Simulation summary

compound & space group & method & volume [Å³/atom] \\
\hline
YCuTe2 & P3m1 & r2SCAN+rVV10 & 27.7 \\
Ga$_2$PSCl & Pmn2$_1$, orthorhombic & r2SCAN+D4 & 22.6 \\